Compound	Space group	Method	Result
monoclinic Ag₂Ba₂F₇	C2/m	DFT-r2SCAN	hole mass 9° off [101̄] 6.4 m0; hole effective mass along the b axis 8.1 m0; valence-band hole effective mass at an angle of 23° to the reciprocal axis c* 16 m0
monoclinic C₁₄H₁₃NO₄S	P2₁	r2SCAN+rVV10	hole effective mass along the b axis 1.1 m0
monoclinic CoZnTe₃O₈	C2	r2SCAN+U	hole effective mass along the b axis 4.9 m0; effective hole mass parallel to a 9.1 m0
orthorhombic CoGa₂O₄ (cobalt gallate)	Imma	r2SCAN+U	hole effective mass along the b axis 1.4 m0; effective hole mass parallel to a 1.6 m0; effective hole mass along the crystallographic c axis 21 m0
monoclinic NbSe₂I₂	C2/m	r2SCAN+rVV10	hole effective mass along the b axis 1.4 m0; hole mass 6° off [101] 1.5 m0; hole mass 4° off [101̄] 6.8 m0
monoclinic Ag₂BaSiSe₃S	Cm	r2SCAN+rVV10	hole effective mass along the b axis 0.39 m0; valence-band hole effective mass at an angle of 9° to the reciprocal axis c* 0.40 m0; hole effective mass at 9° from the a axis 0.70 m0
monoclinic MgCsAsS₃	P2₁/m	r2SCAN+rVV10	hole effective mass along the b axis 0.48 m0; hole effective mass at 3° from the a axis 2.9 m0; valence-band hole effective mass at an angle of 3° to the reciprocal axis c* 16 m0
triclinic Ag₁₀Ge₄O₁₃	P1̄	DFT-r2SCAN	hole mass 6° off [101̄] 4.9 m0; hole mass 21° off [101] 6.2 m0; m_h* (17° from b*) 23 m0
monoclinic CrLi₅O₄	P2/m	r2SCAN+U	valence-band hole effective mass at an angle of 2° to the reciprocal axis c* 5.6 m0; hole effective mass along the b axis 6.7 m0; hole effective mass at 2° from the a axis 21 m0
monoclinic XeNO₃F (xenon fluoride nitrate)	P2₁/c	r2SCAN+rVV10	valence-band hole effective mass at an angle of 5° to the reciprocal axis c* 7.2 m0; hole effective mass along the b axis 7.3 m0; hole effective mass at 5° from the a axis 38 m0
CaNbSbO6	P-31c	DFT-r2SCAN	in-plane (ab) hole effective mass 8.2 m0; effective hole mass along the crystallographic c axis 5.4 m0
monoclinic SnRb₂AsH	P2₁/m	r2SCAN+rVV10	valence-band hole effective mass at an angle of 2° to the reciprocal axis c* 0.30 m0; hole effective mass along the b axis 1.3 m0; hole effective mass at 2° from the a axis 1.8 m0
monoclinic TaTi₂O₆	C2/m	r2SCAN+U	hole effective mass along the b axis 2.0 m0; hole mass 11° off [101̄] 8.8 m0; hole mass 18° off [101] 18 m0
rhombohedral ordered Mg₀.₅Hg₀.₅O	R3̄m	DFT-r2SCAN	in-plane (ab) hole effective mass 2.8 m0; effective hole mass along the crystallographic c axis 1.4 m0
monoclinic In₂MgF₈	C2/m	DFT-r2SCAN	hole effective mass at 3° from the c axis 3.2 m0; m* of holes at 3° from the normal to (100) 8.1 m0; hole effective mass along the b axis 10 m0
monoclinic K₂GeSe₂S	C2/m	r2SCAN+rVV10	hole effective mass along the b axis 1.3 m0; valence-band hole effective mass at an angle of 9° to the reciprocal axis c* 1.9 m0; hole effective mass at 9° from the a axis 19 m0